Calculated properties

triclinic C10H14Cl6N4Sn (P-1)
functional: r²SCAN + spin-orbit coupling
spin splitting of the valence band: 0.00 meV
VB spin-splitting coefficient α: 0.00 eV Å
spin splitting of the conduction band: 0.00 meV
k-linear conduction-band spin-splitting coefficient: 0.00 eV Å

orthorhombic AgC4PN4F2 (Pbcm)
functional: r²SCAN + spin-orbit coupling
spin splitting of the valence band: 0.00 meV
VB spin-splitting coefficient α: 0.00 eV Å
spin splitting of the conduction band: 0.00 meV
k-linear conduction-band spin-splitting coefficient: 0.00 eV Å

K5O2Cl (I4/mcm)
functional: r²SCAN + spin-orbit coupling
spin splitting of the valence band: 0.00 meV
VB spin-splitting coefficient α: 0.00 eV Å
spin splitting of the conduction band: 0.00 meV
k-linear conduction-band spin-splitting coefficient: 0.00 eV Å

orthorhombic PbVO2(SeO3)F (Pbca)
functional: r²SCAN + spin-orbit coupling
spin splitting of the valence band: 0.00 meV
VB spin-splitting coefficient α: 0.00 eV Å
spin splitting of the conduction band: 0.00 meV
k-linear conduction-band spin-splitting coefficient: 0.00 eV Å

triclinic C10H10F6N2PPd (P-1)
functional: r²SCAN + spin-orbit coupling
spin splitting of the valence band: 0.00 meV
VB spin-splitting coefficient α: 0.00 eV Å
spin splitting of the conduction band: 0.00 meV
k-linear conduction-band spin-splitting coefficient: 0.00 eV Å

monoclinic LaSe2 (P21/c)
functional: r²SCAN + spin-orbit coupling
spin splitting of the valence band: 0.00 meV
VB spin-splitting coefficient α: 0.00 eV Å
spin splitting of the conduction band: 0.00 meV
k-linear conduction-band spin-splitting coefficient: 0.00 eV Å

orthorhombic CaSnO3 (Imma)
functional: r²SCAN + spin-orbit coupling
spin splitting of the valence band: 0.00 meV
VB spin-splitting coefficient α: 0.00 eV Å
spin splitting of the conduction band: 0.00 meV
k-linear conduction-band spin-splitting coefficient: 0.00 eV Å

triclinic C15H13FN2S (P-1)
functional: r²SCAN + spin-orbit coupling
spin splitting of the valence band: 0.00 meV
VB spin-splitting coefficient α: 0.00 eV Å
spin splitting of the conduction band: 0.00 meV
k-linear conduction-band spin-splitting coefficient: 0.00 eV Å